Simulation summary

| crystal | system | method | result |
|---|---|---|---|
| gaseous ScEt3⁺ | doublet, cation of: triethylscandium | ωB97X-D3(BJ) | shortest Sc–C bond length (central atom to ligand) 2.100 Å; maximum centre-to-ligand Sc–C distance 2.527 Å; smallest angle subtended at scandium by two bonded carbon atoms 115 °; θ$_{max}$(C–Sc–C) 120 ° |
| gaseous ScEt2(NH2)⁺ | doublet, cation of: amidodiethylscandium | ωB97X-D3(BJ) | shortest Sc–C bond length (central atom to ligand) 2.094 Å; maximum centre-to-ligand Sc–C distance 2.523 Å; R_Sc–N 1.931 Å; bond angle ∠(C–Sc–C) 118 °; smallest angle between Sc–C and Sc–N bonds at the same Sc atom 114 °; max. bond angle C-Sc-N 125 ° |